Simulation summary

Ba$_{2}$Nb$_{2}$O$_{12}$SrZr$_{2}$ (R$\bar{3}$m) by PBE -> directionally averaged hole effective mass (harmonic mean) 1.403 m0
MoO$_{3}$, 2D form, under an in-plane biaxial strain of -1.5% by PBE+SOC -> directionally averaged hole effective mass (harmonic mean) 1.169 m0
Ga5InN6 (R3) by PBEsol -> directionally averaged hole effective mass (harmonic mean) 0.387 m0
WSeTe (P-6m2), +0.75% biaxial strain in the (0001) plane by PBE+D3(BJ) (remark: doubtful) -> directionally averaged hole effective mass (harmonic mean) 0.580 m0
C$_{2}$Si$_{5}$ (Imma) by PBE -> directionally averaged hole effective mass (harmonic mean) 0.346 m0
ordered W$_{0.5}$Mo$_{0.5}$Te$_{2}$ (Pmmn), [001] axis strained by +1.5%, remaining dimensions unchanged by rVV10 -> directionally averaged hole effective mass (harmonic mean) 1.361 m0, total energy per atom referenced to zero strain 2.123 meV atom⁻¹, σ (uniaxial, tension positive) 1.683 GPa
In4Se3S (P3m1) by PBE+D3(BJ) -> directionally averaged hole effective mass (harmonic mean) 0.152 m0
ordered Hf$_{0.5}$Zr$_{0.5}$SSe (P3m1), ε$_{biax}$ = +2.4% in the (0001) plane by LDA+SOC -> directionally averaged hole effective mass (harmonic mean) 0.436 m0, total energy per atom referenced to zero strain 12.08 meV atom⁻¹, average in-plane stress (tensile positive) 3.479 GPa
ordered PbZnS$_{1.5}$Se$_{0.5}$ (P3m1), lattice fixed to that of Cd$_{2}$Zn$_{2}$S$_{3}$Se by LDA -> directionally averaged hole effective mass (harmonic mean) 0.948 m0
Sn2GeSiO8 (P1) by PBEsol -> directionally averaged hole effective mass (harmonic mean) 1.454 m0, energy relative to the ordered P2/m structure -13.38 meV atom⁻¹
GeO (Cmc2$_{1}$) by rev-vdW-DF2 -> directionally averaged hole effective mass (harmonic mean) 1.173 m0
HfS$_{3}$Se$_{3}$Zr$_{2}$ (P3m1) by r2SCAN+D3(BJ) -> directionally averaged hole effective mass (harmonic mean) 0.330 m0
BaSnZr2O6 (Cmcm) by PBE -> directionally averaged hole effective mass (harmonic mean) 0.680 m0
ordered Sn$_{0.5}$Ge$_{0.5}$Se$_{0.5}$S$_{1.5}$ (P1) by PBEsol (remark: doubtful) -> directionally averaged hole effective mass (harmonic mean) 0.514 m0
orthorhombic tridymite (SiO2) (C2221), +2% biaxial strain in the (001) plane by PBE (remark: doubtful) -> directionally averaged hole effective mass (harmonic mean) 2.680 m0
ordered Hf$_{0.5}$Zr$_{0.5}$S$_{2}$ (P$\bar{3}$m1), [1$\bar{1}$00] axis strained by -2.4%, remaining dimensions unchanged by LDA (VWN) -> directionally averaged hole effective mass (harmonic mean) 0.549 m0